## B20 nickel monosilicide (P2$_1$3, no. 198), under uniaxial strain of +2.4% in the [001] direction
optB88-vdW results
density of states N(E) averaged over approximately E$_F$ ± 0.2 eV: 0.322 states/eV per atom

## LaSmSb$_2$Te$_2$ (P4mm, no. 99), (100) plane strained biaxially by +1.5%
DFT-PBEsol results
density of states N(E) averaged over approximately E$_F$ ± 0.2 eV: 1.508 states/eV per atom
near-E$_F$ spin polarization: 83.43 %
maximum spin magnetic moment on a single atom: 5.324 Bohr magnetons
strain energy: 3.581 meV per atom
mean in-plane stress (negative in compression): 1.300 GPa

## Sn$_2$Na (Fmmm, no. 69)
DFT-PBE results
density of states N(E) averaged over approximately E$_F$ ± 0.2 eV: 0.432 states/eV per atom
average Fermi velocity: 9.085 10⁵ m/s
E − E(I4/mmm): 16.69 meV per atom

## Ag$_3$Pt (Pm$\bar{3}$m, no. 221)
DFT-PBEsol results
density of states N(E) averaged over approximately E$_F$ ± 0.2 eV: 0.336 states/eV per atom
average Fermi velocity: 8.436 10⁵ m/s

## Sn$_2$Ag (Fm$\bar{3}$m, no. 225), cell parameters taken from IrSn$_2$
MS2 results
remark: doubtful
density of states N(E) averaged over approximately E$_F$ ± 0.2 eV: 0.435 states/eV per atom
average Fermi velocity: 11.52 10⁵ m/s

## nickeline (nickel monoarsenide) (P6$_3$/mmc, no. 194), (10$\bar{1}$0) plane strained biaxially by +1%
DFT-PBE results
density of states N(E) averaged over approximately E$_F$ ± 0.2 eV: 0.559 states/eV per atom
average Fermi velocity: 5.453 10⁵ m/s
strain energy: 1.224 meV per atom
mean in-plane stress (negative in compression): 1.574 GPa

## WNbS$_2$Se$_2$, sheet
DFT (r2SCAN) results
density of states N(E) averaged over approximately E$_F$ ± 0.2 eV: 0.385 states/eV per atom

## MoPAs (Cmc2$_1$, no. 36)
DFT (r2SCAN) results
density of states N(E) averaged over approximately E$_F$ ± 0.2 eV: 0.159 states/eV per atom

## Pt$_2$ZrSe$_6$ (P$\bar{3}$m1, no. 164), (0001) plane strained biaxially by -1.2%
GFN1-xTB (tight binding) results
remark: doubtful: it relaxed to a cell whose proportions differ from the given one's by over 8%
density of states N(E) averaged over approximately E$_F$ ± 0.2 eV: 0.772 states/eV per atom
strain energy: 1.864 meV per atom
mean in-plane stress (negative in compression): -1.324 GPa

## CuZrSiAs (P4/nmm, no. 129), (001) plane strained biaxially by +2%
DFT-PBEsol results
density of states N(E) averaged over approximately E$_F$ ± 0.2 eV: 0.170 states/eV per atom
strain energy: 9.594 meV per atom
mean in-plane stress (negative in compression): 4.766 GPa

## Pt3S2Se4 (Cm)
optB88-vdW results
remark: doubtful
density of states N(E) averaged over approximately E$_F$ ± 0.2 eV: 0.163 states/eV per atom

## 1T-VTe2 (P-3m1)
DFT-PBEsol results
density of states N(E) averaged over approximately E$_F$ ± 0.2 eV: 0.733 states/eV per atom
near-E$_F$ spin polarization: -0.51 %
maximum spin magnetic moment on a single atom: 0.572 Bohr magnetons

## TaNbS$_2$Se$_2$ (P3m1, no. 156), +3% (0001) biaxial strain, out-of-plane dimension fixed
PBE+D3(BJ) results
density of states N(E) averaged over approximately E$_F$ ± 0.2 eV: 0.877 states/eV per atom
strain energy: 22.69 meV per atom
mean in-plane stress (negative in compression): 6.030 GPa

## CoPt2NiSi4 (Pm), -2% uniaxial strain along [001]
DFT-PBE results
density of states N(E) averaged over approximately E$_F$ ± 0.2 eV: 0.272 states/eV per atom
strain energy: 3.537 meV per atom
stress along the uniaxial loading direction (positive for tension): -4.019 GPa

## HfTi$_4$CN$_4$ (R3m, no. 160), (0001) plane strained biaxially by -1.5%
AM05 results
density of states N(E) averaged over approximately E$_F$ ± 0.2 eV: 0.342 states/eV per atom

## CuAg$_2$Mo$_2$ (I4mm, no. 107), strained +6.75% in shear between [100] and [001]
DFT-PBEsol results
density of states N(E) averaged over approximately E$_F$ ± 0.2 eV: 0.719 states/eV per atom
strain energy: 21.21 meV per atom
σ$_{shear}$: 6.736 GPa

## Co$_2$Y$_2$O$_3$S$_3$ (P$\bar{4}$m2, no. 115)
DFT-PBEsol results
density of states N(E) averaged over approximately E$_F$ ± 0.2 eV: 0.646 states/eV per atom
near-E$_F$ spin polarization: -32.19 %
maximum spin magnetic moment on a single atom: 0.483 Bohr magnetons

## Mo$_7$Ti (C2/m, no. 12), under uniaxial strain of -3% in the [001] direction
DFT (r2SCAN) results
density of states N(E) averaged over approximately E$_F$ ± 0.2 eV: 0.478 states/eV per atom
stress along the uniaxial loading direction (positive for tension): -8.282 GPa

## Ga$_3$InN$_3$As (Amm2, no. 38)
DFT (r2SCAN) results
density of states N(E) averaged over approximately E$_F$ ± 0.2 eV: 0.057 states/eV per atom

## Co$_3$Ti$_3$Ge$_2$Si (P$\bar{6}$, no. 174), +2% (0001) biaxial strain, out-of-plane dimension fixed
revPBE results
density of states N(E) averaged over approximately E$_F$ ± 0.2 eV: 0.858 states/eV per atom

## La2CuAl (P4/mmm), -1% uniaxial strain along [001]
DFT-PBE results
density of states N(E) averaged over approximately E$_F$ ± 0.2 eV: 0.873 states/eV per atom
average Fermi velocity: 3.177 10⁵ m/s
strain energy: 0.430 meV per atom
stress along the uniaxial loading direction (positive for tension): -0.461 GPa

## CaSiN$_2$ (calcium silicon nitride) (P$\bar{6}$m2, no. 187)
rev-vdW-DF2 results
density of states N(E) averaged over approximately E$_F$ ± 0.2 eV: 0.777 states/eV per atom
average Fermi velocity: 3.100 10⁵ m/s

## TaTiSiGe (Pmmn, no. 59)
DFT (r2SCAN) results
density of states N(E) averaged over approximately E$_F$ ± 0.2 eV: 0.416 states/eV per atom

## TaAlSe$_2$Te$_2$, sheet
optB88-vdW results
density of states N(E) averaged over approximately E$_F$ ± 0.2 eV: 0.274 states/eV per atom

## AlGaAs$_2$ (P$\bar{3}$m1, no. 164)
DFT-PBEsol results
density of states N(E) averaged over approximately E$_F$ ± 0.2 eV: 0.367 states/eV per atom
average Fermi velocity: 7.171 10⁵ m/s

## SnAgTeSe (R3m, no. 160)
PBE+D3(BJ) results
remark: doubtful
density of states N(E) averaged over approximately E$_F$ ± 0.2 eV: 0.295 states/eV per atom

## Pd$_3$Pt$_3$Fe$_2$ (P4mm, no. 99), (001) plane strained biaxially by +2.4%
DFT-PBEsol results
density of states N(E) averaged over approximately E$_F$ ± 0.2 eV: 1.063 states/eV per atom
near-E$_F$ spin polarization: -41.10 %
maximum spin magnetic moment on a single atom: 3.226 Bohr magnetons
mean in-plane stress (negative in compression): 5.200 GPa

## CuSiSb$_2$ (P4/mmm, no. 123)
AM05 results
density of states N(E) averaged over approximately E$_F$ ± 0.2 eV: 0.498 states/eV per atom

## SnCu$_3$ (Pmmn, no. 59)
DFT-PBE results
density of states N(E) averaged over approximately E$_F$ ± 0.2 eV: 0.283 states/eV per atom

## NbSSe (P$\bar{3}$m1, no. 164)
PBE+D3(BJ) results
density of states N(E) averaged over approximately E$_F$ ± 0.2 eV: 0.889 states/eV per atom
Voigt–Reuss–Hill shear modulus: 36.34 GPa
VRH-averaged elastic modulus E: 89.02 GPa
C$_{11}$: 171.1 GPa
C$_{12}$: 53.29 GPa
C$_{13}$: 12.62 GPa

## In$_4$PBi$_3$ (Amm2, no. 38), under uniaxial strain of +0.5% in the [010] direction
DFT-PBE results
density of states N(E) averaged over approximately E$_F$ ± 0.2 eV: 0.441 states/eV per atom

## Sn$_3$SiGe$_4$ (P$\bar{4}$3m, no. 215), (001) plane strained biaxially by +0.8%
DFT-PBEsol results
density of states N(E) averaged over approximately E$_F$ ± 0.2 eV: 0.047 states/eV per atom